Calculated properties

Crystal; Space group; Case; Theory; Remark; Result
clean TiN(100); -; "reaction RuCp2 → C10H9Ru* + H* (by C-H scission, with the H going to the surface's N; RuCp2 = bis(cyclopentadienyl)ruthenium) at a full inhibitor layer of bis(dimethylamino)dimethylsilane (bound by SiMe2(NMe2)2 → SiC4H12N* + C2H6N*; 1.1 per nm²), 10 Pa gas pressure, 1.78 nm² cell"; transition-state theory on rev-vdW-DF2//r²SCAN+rVV10; "not checked against measurements; its electronic state is in doubt; the product can fall back, so it assumes a further step that takes 1 s; with estimated vibrations"; "log10(r_net / s⁻¹) per site at 150 °C, competing reactions neglected -21.4; log10(r_net / s⁻¹) per site at 250 °C, competing reactions neglected -19.7; log10(r_net / s⁻¹) per site at 350 °C, competing reactions neglected -18.4"
Ru(0001) with one top-layer Ru atom replaced by S; -; -; BEEF-vdW on rescaled rev-vdW-DF2 geometries; the same calculation in rev-vdW-DF2 missed its lab check on pure metals; "substitution energy ΔE_sub (S reservoir: H2S gas minus H2, Ru reservoir: solid Ru) -0.50 eV; solute segregation energy (zero at the corresponding site 4.2 Å deep, negative where this site is more stable) -2.47 eV"
Cl at the coincidence interface of Cu(111) with Ti-terminated TiN(111); -; one solute atom per 0.66 nm², matched at 4:3 surface cells, rotated by 30°, TiN strained by -2.4% and -2.4%; PBEsol; "the same calculation in r2SCAN missed its lab check; an idealized interface, with no sites tried inside the TiN; the conductor would break within itself first"; solute-induced change in the work of separation per solute atom in the Rice-Wang model, solute on the Cu side after fracture (negative = embrittling) -2.50 eV
gas-phase dissociative ionization e⁻ + tBuBr → CH3CBrCH3 + CH3⁺ + 2 e⁻; -; parent molecule: tert-butyl bromide; ωB97M-V//ωB97X-D3(BJ); -; minimum energy thermochemically required for the reaction at 0 K 13.46 eV
Ta; Im-3m; Al on Ta's site; RPBE; the same calculation in PBEsol missed its lab check; "relaxation volume -2.1 Å3; rate of change of formation energy with (110) in-plane biaxial tensile strain 24 meV/%; dE_f/dε (uniaxial stress ∥ [100], tensile ε > 0) 6 meV/%"
quartz (silicon dioxide); P3221; carbon–oxygen complex (C_Si–O_i), charge +1, C1 symmetry, local vibrational mode: the highest of 2; PBEsol at r²SCAN's lattice; its lab check passed, but had no case like this; harmonic frequency ω 1501 cm^-1
amorphous InGaZnO4; -; "Zn atom (neighbours O at 1.86 and 1.92 Å; nearest metal Ga at 2.70 Å; 1.83 Å from the defect) with the most spin in its sphere at an O vacancy (charge +1; the missing O was bonded to 1 Ga and 2 Zn; nearest metals Zn at 1.8 Å, Ga at 1.8 Å, Zn at 2.3 Å, Zn at 2.6 Å and Zn at 3.2 Å)"; LAK on r²SCAN geometries; "not checked against measurements; a learned potential made the glass; it may ionize in a larger cell; the isotropic part lacks core polarization; this form is never the stable one in HSE06"; "a_iso(⁶⁷Zn) 332 MHz; principal value of A(⁶⁷Zn) with the smallest magnitude 320 MHz; intermediate-magnitude ⁶⁷Zn A-tensor principal component 325 MHz; largest-magnitude principal value of the ⁶⁷Zn hyperfine tensor 351 MHz"
sublimation of 2 MoOF4(s) to Mo2F8O2(g); -; crystallizing as chains in P21/c, with Z = 8 for the primitive cell; rev-vdW-DF2; this method missed its lab check on differences between like compounds; vibrational zero-point energy of the vapour relative to the solid -2.1 kJ/mol
hydroxylated (001) surface of anatase TiO2 with 4.7 terminal OH per nm²; -; etch step *Ti + *OH + HF(g) + H2O(g) → *Ti-F + H2O(g) + H2O(g) (HF turning OH into H2O, with H2O as the proton's relay), periodic surface cell, 1.28 nm² in area; rev-vdW-DF2//r²SCAN+rVV10; "not checked against measurements; other bonds change too"; "activation energy of the reverse reaction, measured from the adsorbed products 0.45 eV; maximum energy climb along the path through desorption, from any state to a later one 1.06 eV"
unsupported 8-cation-layer (011) slab cleaved from ferroelectric o-HfO2 (Pca21); -; polar c axis, F⁻ adsorption on the positive face and F-for-O substitution on the negative face, 2 of each per 37 Å² surface cell; LDA on r²SCAN+rVV10 geometries; "not checked against measurements; it may have no barrier to the lower form; only metastable"; vacuum level on the side the polarization points toward minus that on the opposite side 0.31 eV
diffusion of subsurface O toward the Al-terminated θ-CuAl2(001) surface; -; θ_O = 1.4 nm⁻², IS: lowest subsurface minimum at depth ≤ 2.15 Å, FS: lowest on-surface minimum; r²SCAN+rVV10 + harmonic transition-state theory on rescaled rev-vdW-DF2 geometries and vibrations; not checked against measurements; "decimal logarithm of the rate constant k in reciprocal seconds at 200 °C 1.3; decimal logarithm of the rate constant k in reciprocal seconds at 300 °C 3.3; decimal logarithm of the rate constant k in reciprocal seconds at 400 °C 4.8"
the gas-phase protolysis WOCl4 + N2H4 → WO(NH2NH)Cl3 + HCl; -; -; CCSD(T)//ωB97X-D3(BJ); "the same calculation in ωB97M-V missed its lab check on activation energies; its basis overbinds saddles with such heavy atoms, so the barrier is probably too low"; Δ‡H at 298 K (singlet PES, referenced to separated reactants) -24.7 kJ/mol
amorphous phase of In-Ga-Zn-O with 2:1:2 cation stoichiometry; -; "In atom (neighbours O at 2.12, 2.16, 2.18, 2.19, 2.19 and 2.51 Å; nearest metal Zn at 2.99 Å; 3.95 Å from the defect) at an O vacancy holding one H (charge 0; as H on metal; the missing O was bonded to 2 In and 1 Ga; nearest metals Ga at 1.6 Å, In at 1.8 Å, In at 3.2 Å, Ga at 3.2 Å and Zn at 3.5 Å)"; HSE06 on r²SCAN geometries; "not checked against measurements; a learned potential made the glass; this method's Ga and In couplings were 30 to 70% too small in two measured radicals; the isotropic part lacks core polarization; this form is never the stable one in HSE06"; "isotropic hyperfine interaction with the indium-115 nucleus -33.6 MHz; smallest-magnitude principal value of the ¹¹⁵In hyperfine tensor -32.8 MHz; ¹¹⁵In HFCC (intermediate-magnitude principal component) -33.2 MHz; ¹¹⁵In hyperfine coupling tensor principal component (largest in magnitude) -34.8 MHz"
diamond cubic silicon; -; zinc–fluorine complex (Zn_Si–F_i), charge +1, spin 1, about Cs symmetry, nucleus: Si with 4 Si at 2.36 to 2.37 Å, 3.69 Å from the atom with the most spin, mean of 6 alike; HSE06; "the ground state is unsure; not fully relaxed; sensitive to the k-mesh; the isotropic part lacks core polarization"; "²⁹Si A-tensor principal component of least magnitude -2.11 MHz; ²⁹Si A-tensor principal component of second-largest magnitude -2.24 MHz; largest-magnitude principal component of A(²⁹Si) -8.18 MHz"
hydroxylated monoclinic ZrO2(-111) with 4.5 bridging OH nm⁻²; -; "reaction O-[C3H9Si]* + MoO2Cl2 → O-MoO2Cl* + [C3H9Si]Cl at a full inhibitor layer of (dimethylamino)trimethylsilane (bound by SiMe3(NMe2) + H* → SiC3H9* + C2H7N; 3.0 per nm²), 10 Pa gas pressure, 1.33 nm² cell"; transition-state theory on r²SCAN+rVV10; "not checked against measurements; from a constrained structure, not a true saddle; the top may be a constrained point on the way into the layer; with estimated vibrations"; "Arrhenius activation energy at 400 °C, relative to the adsorbed state 0.88 eV; log10 of the frequency factor for reaction of the adsorbed molecule in s⁻¹ at 400 °C 11.0; log k (base 10, k in s⁻¹) for the surface reaction from the adsorbed state at 400 °C 4.4; log10 of the backward rate constant (s⁻¹) at 400 °C 0.2; log10 of the reactive sticking probability at 400 °C -11.0"
2H-tungsten diselenide; -; magnesium dopant on a tungsten site (Mg_W), atoms exchanged with reservoirs of the pure elements; rev-vdW-DF2 with HSE06 band edges; not checked against measurements; "defect formation energy at mid-gap 2.06 eV; thermodynamically stable charge state at EF = E_VBM + Eg/2 -1 e"
nitrided SiO2 on 4H-SiC(11-20); -; mean line of the regular Si atoms inside the amorphous SiO2 in a stack; r²SCAN ΔSCF on HSE06 geometries; "one small model of the interface; includes this model's interface dipole"; Si 2p core-level binding energy referenced to the VBM of 4H-SiC and calibrated against one experimental peak 102.47 eV
bare Cu(111); -; "reaction HfCp2Cl2 → Hf(C5H5)2Cl* + Cl* (HfCp2Cl2 = dichlorobis(cyclopentadienyl)hafnium) at a full inhibitor layer of acetylacetone (enol) (bound by Hacac → C5H7O2* + ½ H2; 2.7 per nm²), less one molecule per cell,, 1.48 nm² cell"; r²SCAN+rVV10; "not checked against measurements; the inhibitors move aside, over an unknown barrier"; adsorbed-product state energy with respect to the isolated reactants -0.53 eV
a-SiO2-coated a-InGaZnO4; -; "O atom (bonded to 1 Si at 1.61 Å, 1 In at 2.02 Å and 1 Zn at 2.30 Å; 2.6 Å from the defect's centre; 0.5 Å into the amorphous SiO2 from the interface) at an O vacancy with added F (charge +1; 2.1 Å into the amorphous SiO2 from the interface) in a stack"; r²SCAN ΔSCF on HSE06 geometries; "atoms' shifts narrowly missed their lab check; one small model of the interface; includes a wider rearrangement of the stack; atoms move off their sites"; O 1s binding energy shift with respect to the same atom without the defect 1.13 eV
bare molybdenum(110); -; "reaction Mo(C6H6)2 → C12H11Mo* + H* (by C-H scission) at a full inhibitor layer of bis(dimethylamino)dimethylsilane (bound by SiMe2(NMe2)2 → SiC6H17N2* + ½ H2; 2.0 per nm²), less one molecule per cell,, 1.54 nm² of surface per supercell"; optB88-vdW//r²SCAN+rVV10; "not checked against measurements; a structure isn't fully relaxed; the inhibitors move aside, over an unknown barrier"; adsorbed-product state energy with respect to the isolated reactants -2.86 eV
short-circuited TiC(001)/BaTiO3(001)/TiC(001) heterostructure with BaTiO3 in the tetragonal P4mm phase; -; 17 cation planes thick, ending in TiO2, rock-salt TiC strained to fit the film, abrupt single-domain model, planes counted from the interface that the polarization points away from; r²SCAN+rVV10; "not checked against measurements; the electrode is strained by up to 8.2%"; "mean Bader charge per cation in cation plane 1 2.20 e; mean Bader charge per cation in cation plane 2 1.57 e; mean Bader charge per cation in cation plane 3 2.30 e; mean Bader charge per cation in cation plane 4 1.56 e; mean Bader charge per cation in cation plane 5 2.30 e; mean Bader charge per cation in cation plane 6 1.56 e"
an isolated pair of neutral Ru and Sb atoms; -; lowest electronic state found; scalar-relativistic r²SCAN; -; "HOMO eigenvalue at an interatomic distance of 1.4 Å -3.99 eV; HOMO eigenvalue at an interatomic distance of 1.5 Å -4.21 eV; HOMO eigenvalue at an interatomic distance of 1.6 Å -4.07 eV; HOMO eigenvalue at an interatomic distance of 1.8 Å -4.39 eV; HOMO eigenvalue at an interatomic distance of 2 Å -4.34 eV; HOMO eigenvalue at an interatomic distance of 2.2 Å -4.34 eV"
AlMe2Cl on clean ZrN(100); -; non-dissociative adsorption, θ = 0.73 nm⁻²; vdW-DF2; "the same calculation in r2SCAN+rVV10 missed its lab check; counts from the monomer, though the vapour can be largely dimers"; energy of adsorption, negative when adsorption is favorable -2.02 eV
calcium and silicon co-doped GaN, rocksalt phase, at 4.17% and 4.17% of the cation sites, respectively; -; cell and ions relaxed to zero stress, single Ga44Ca2Si2N48 SQS cell; r²SCAN+rVV10; this method missed its lab check; energy referenced to the wurtzite polymorph 820.9 meV per formula unit